PET-OMat-S (machine-learned potential) gives ZnRh2Ba in R-3m a formation energy of -0.27 eV/atom.